Simulation summary

Task: estimate the rev-vdW-DF2 result for BH3 on B/Ru(0001) at an B precoverage of 23.6 atoms/nm² (cell cross-section 1.02 nm^2) (remark: the surface itself rearranges; the layer rearranges into a lower form than its reference; the search may have missed a lower arrangement of the layer).
Answer: shortest bond from adsorbate B to surface B 1.77 Å, shortest bond from adsorbate H to surface B 1.26 Å and longest B-H bond length within the adsorbate 1.49 Å

Task: estimate the ωB97X-D3(BJ) result for the homogeneous gas-phase protolytic reaction between MoOCl4 and CH3SH producing MoO(CH3S)Cl3 and HCl.
Answer: activation entropy at 298 K and 1 bar (from separated reactants, singlet path) -170.1 J/(mol K) and zero-point contribution to the activation enthalpy (from separated reactants, singlet path) -3.5 kJ/mol

Task: estimate the r2SCAN+rVV10//rev-vdW-DF2 result for the surface reaction CH3N(CH2)CH2_ads → CH3N(CH)CH2_ads + H_ads on single-crystal Pt(111) (remark: the same calculation in rev-vdW-DF2 missed its lab check).
Answer: activation barrier from the adsorbed reactant 0.92 eV

Q: What does ωB97M-V/SMD//B3LYP-D4 give for the hydrolysis of the Ge-Ge bond in GeH2(GeH3)-GeH3 (a cluster model of germanium) in aqueous solution (model with 6 extra explicit waters, reacting directly in pure water without forming an adduct) (remark: this method missed its lab check)?
A: The Gibbs energy of the reactant complex relative to the separated reactants (25 °C) is 18.6 kJ/mol, the Gibbs energy of the intermediate relative to the separated reactants (with the bond broken and a new group on the center, 25 °C) is 158.6 kJ/mol and the Gibbs energy of the product complex relative to the separated reactants (25 °C) is 39.3 kJ/mol.

Q: What does B3LYP-D4/C-PCM give for the first transition state in the aqueous cleavage of the Si-N bond of Si(CH3)(OH)2-NHSiH3 (a cluster model of SiCN) by HF with H3PO4 (3 further explicit waters, etchant at 1 mol/L, its parts already together, associative path; at this point: Si-F forms and H transfer)?
A: The Si-N distance (bond to the leaving group) is 1.893 Å, the magnitude of the imaginary frequency is 230 cm-1, the Si-F distance (forming bond) is 2.350 Å and the angle between the forming bond and the bond to the leaving group is 169 degrees.

Q: What does r2SCAN meta-GGA give for interstitial vanadium diffusion in hexagonal Ta5N6 (P63/mcm) (remark: not checked against measurements; the ideal crystal is unstable in this method; a lower path may be missing; may be a little too low, as the path may rely on the cell's periodic images)?
A: The migration barrier (within the (001) plane) is 3.96 eV, the upper bound on the migration barrier (in all three dimensions) is 7.09 eV and the solution energy at the highest saddle (against bulk V) is 4.62 eV.

Task: estimate the r2SCAN meta-GGA result for a Ga atom (bonded to 5 O; to 6 O without the defect; 3.03 Å from the defect) at interstitial H (charge -1; as a hydroxyl; nearest metals Ga at 2.4 Å, Ga at 2.5 Å, Ga at 2.6 Å, Ga at 2.6 Å and Ga at 2.9 Å) in glassy Ga2O3 (remark: not checked against measurements; a learned potential made the glass; metals trap two of the electrons; includes a lasting rearrangement of the glass; without the cell's charged background, about 0.2 eV higher per unit of positive charge; with the core hole its sign may differ).
Answer: initial-state Ga 1s binding-energy shift (relative to its element's mean in the defect-free film) -0.42 eV and initial-state Ga 1s binding-energy shift (relative to the same atom without the defect) 0.19 eV

Task: estimate the RPBE at r2SCAN's lattice result for a nearest-neighbor H_i–H_i pair in InP (charge state 0, D2d symmetry).
Answer: bond length H-H (at the defect, 64-site cell, one k-point) 0.753 Å